Al<sub>7</sub>Ag<sub>2</sub>LaCa<sub>2</sub> (R-3m) | r2SCAN | real part of the dielectric constant at a wavelength of 633 nm -3.9 | imaginary permittivity ε″ at 633 nm 22
YNi2Tl (Pmma) | r2SCAN | real part of the dielectric constant at a wavelength of 633 nm -5.0 | imaginary permittivity ε″ at 633 nm 18
La2YMgC (P4/mmm) | r2SCAN | real part of the dielectric constant at a wavelength of 633 nm 0.53 | imaginary permittivity ε″ at 633 nm 17
Sn<sub>6</sub>Ni<sub>4</sub>La (Fmm2) | r2SCAN | real part of the dielectric constant at a wavelength of 633 nm 0.04 | imaginary permittivity ε″ at 633 nm 22
Sr<sub>5</sub>Si<sub>7</sub> (P-62m) | r2SCAN | real part of the dielectric constant at a wavelength of 633 nm 8.9 | imaginary permittivity ε″ at 633 nm 8.5
MoNb<sub>3</sub>Ta (P-1) | r2SCAN | real part of the dielectric constant at a wavelength of 633 nm -2.6 | imaginary permittivity ε″ at 633 nm 23
PtRh<sub>3</sub>Zr<sub>4</sub> (Pm) | r2SCAN | real part of the dielectric constant at a wavelength of 633 nm 6.1 | imaginary permittivity ε″ at 633 nm 21
YNiPb (Pnma) | r2SCAN | real part of the dielectric constant at a wavelength of 633 nm 3.1 | imaginary permittivity ε″ at 633 nm 15
MoTaN (P4/nmm) | r2SCAN | real part of the dielectric constant at a wavelength of 633 nm 4.1 | imaginary permittivity ε″ at 633 nm 19
YbC2 (I4/mmm) | r2SCAN | real part of the dielectric constant at a wavelength of 633 nm -1.7 | imaginary permittivity ε″ at 633 nm 4.7
Pd<sub>3</sub>RuSc<sub>4</sub> (P4/mmm) | r2SCAN | real part of the dielectric constant at a wavelength of 633 nm -4.2 | imaginary permittivity ε″ at 633 nm 10
Mg4Pt7Si6 (Im-3m) | r2SCAN | real part of the dielectric constant at a wavelength of 633 nm 8.5 | imaginary permittivity ε″ at 633 nm 28